First-principles data

| Crystal | Symmetry | System | Theory | Remark | ΔE_f [eV atom⁻¹] |
|---|---|---|---|---|---|
| C2H6Cl5SeTa | Cmc21 | - | PET-MAD-S 1.6+D3(BJ) (machine-learned potential) | - | -0.8 |
| Cs2PbZn2S4 | C2/m, no. 12 | - | SevenNet-l3i5 (machine-learned potential) | - | -0.9 |
| MnNiGa2 | P4/mmm, no. 123 | - | MACE-MPA-0 (machine-learned potential) | doubtful: it relaxed to a cell whose proportions differ from the given one's by over 8% | -0.3 |
| BaGa2HfO6 | R-3, no. 148 | - | HSE06 | - | -2.7 |
| C6H4BClF3AsO2 | C2/c | - | rVV10 | - | -0.7 |
| Mg7P3 | P6_3mc, no. 186 | - | PET-OMat-S (machine-learned potential) | - | -0.4 |
| Fe6InGaB | P-6, no. 174 | FM spin arrangement | RPA@PBEsol | doubtful: it includes the strain energy of another functional's geometry | -0.1 |
| Rh2Al2Sn | P-3m1, no. 164 | - | HSE06 | - | -0.8 |
| ZrNi2SiGe | I4mm, no. 107 | - | r2SCAN | - | -0.7 |
| AgGaCl3Br | P1, no. 1 | - | PBEsol+D3(BJ) | doubtful: it includes the strain energy of another functional's geometry | -0.9 |
| Co5CuIn6 | Cmmm, no. 65 | - | SevenNet-0 (machine-learned potential) | - | 0.1 |
| AgInSnTe4 | I-4, no. 82 | - | PBEsol | - | -0.2 |